compound; space group; case; method; E_surf [J m⁻²]
3R-CuInO2; -; (10-10)-oriented surface, 5.7 Å thick layer; PET-OMat-S+D3(BJ) (machine-learned potential); 1.46
K2S (potassium sulfide); No. 225; (111)-oriented surface, 8.5 Å thick layer; DFT (PBEsol); 0.19
InSb-I; -; (110)-oriented surface, 18.8 Å thick layer; MACE-MPA-0 (machine-learned potential); 0.41
Cd3SeTe2; Imm2; (100) surface, 6.8 Å film; MACE-MPA-0 (machine-learned potential); 0.20